Simulation summary

With r2SCAN on r2SCAN+rVV10 geometries, we obtain for a Cl atom (bonded to Cl) of intact adsorbed Cl2 on pristine In0.5Ga0.5As (110) facet (at a coverage of 0.69/nm²) (remark: the alloy is an ordered stand-in; at best metastable, as a reacted form is lower; less sure, as electrons probably drifted into a level that the hole pulls down) a Bader charge on Cl in the core-hole state, including the charge of the hole of 0.08 e and an adsorbate Bader electron gain in the core-hole state (overstates charge transfer) of 0.71. Calculations on a Cl atom (in Cl3Si; bonded to Si; one of 3 alike) of the adsorbed product of the step SiCl4 → SiCl3* + Cl* on adsorbate-free Pt(111) (at a coverage of 0.94/nm²) with r2SCAN on r2SCAN+rVV10 geometries (remark: the program warned about the relaxation's electronic state; the product may have lower forms) yield a net Bader charge of the chlorine atom in the ground state of -0.72 e, a Bader charge on Cl in the core-hole state, including the charge of the hole of -0.03 e, an adsorbate Bader electron gain in the core-hole state (overstates charge transfer) of 0.59 and a peak-to-peak variation of the initial-state chlorine 2p3/2 shift among like atoms of 0.10 eV. With r2SCAN on r2SCAN+rVV10 geometries, we obtain for a Cl atom (bonded to Mo; Cl-Mo 2.54 Å) of intact adsorbed MoO2Cl2 on AlN(10-10), with one NH2 on each top Al and one H on each top N (coverage 1.08 per nm²) a net Bader charge of the chlorine atom in the ground state of -0.67 e, a Bader charge on Cl in the core-hole state, including the charge of the hole of 0.03 e and an adsorbate Bader electron gain in the core-hole state (overstates charge transfer) of 0.15. With r2SCAN on r2SCAN+rVV10 geometries, we obtain for a Cl atom (bonded to Si of the surface) of reacted MoO2Cl2 (split into ClMoO2 (on Si) and Cl (on Si)) on Si(100)-p(2×2) (clean, buckled dimers) (at a coverage of 0.85/nm²) (remark: other products may be lower) a net Bader charge of the chlorine atom in the ground state of -0.76 e, a Bader charge on Cl in the core-hole state, including the charge of the hole of -0.03 e and an adsorbate Bader electron gain in the core-hole state (overstates charge transfer) of 0.24. Calculations on a Cl atom (bonded to Ge of the surface; accepting an H bond from O) of reacted HCl (split into Cl (on Ge) and H2O (with OH from the slab, with no bond to the surface)) on (2×1)-reconstructed Ge(100) surface with one Ge–OH and one Ge–H per dimer, all Ge–OH on the same side of the row (at a coverage of 0.78/nm²) with r2SCAN on r2SCAN+rVV10 geometries (remark: other products may be lower) yield a net Bader charge of the chlorine atom in the ground state of -0.58 e, a Bader charge on Cl in the core-hole state, including the charge of the hole of 0.06 e and an adsorbate Bader electron gain in the core-hole state (overstates charge transfer) of 0.36. Calculations on a Cl atom (in ClF2; bonded to 2 F, and to O of the surface) of reacted ClF3 (split into ClF2 (on O and Zn) and F (on Zn)) on hydroxylated wurtzite ZnO(0001) with a bridging OH density of 5.6 × 10¹⁴ cm⁻² (at a coverage of 0.92/nm²) with r2SCAN on r2SCAN+rVV10 geometries (remark: the slab has an unscreened polarization field; other products may be lower) yield a net Bader charge of the chlorine atom in the ground state of 1.12 e. With r2SCAN on r2SCAN+rVV10 geometries, we obtain for a Cl atom (bonded to 3 La of the surface; accepting an H bond from O) of reacted SiHCl3 (split into Cl2HSi (on O) and Cl (on La)) on hydroxylated hexagonal La2O3(0001), with 10.0 OH per nm² (coverage 0.83 per nm²) (remark: one of several forms of this termination; the surface is metastable, as it has a lower form; other products may be lower) a net Bader charge of the chlorine atom in the ground state of -0.78 e. Calculations on one chlorine atom introduced into the amorphous Ti35Si22N43 structure (one simulation box, in the deepest energy well, surrounded by Ti at 2.45, 2.55, 2.61 and 2.70 Å) with DFT (r2SCAN) (remark: a most stable site has a host atom moved to another place, and a lower one may have been missed; a learned potential made the glass) yield a QTAIM charge on Cl of -0.74 e, an estimated chlorine partial volume v_Cl of 23.1 Å³, a change in the cell's magnetic moment on adding Cl of -0.67 Bohr magnetons and a largest shift in a host atom's position (one nitrogen atom) of 4.22 Å.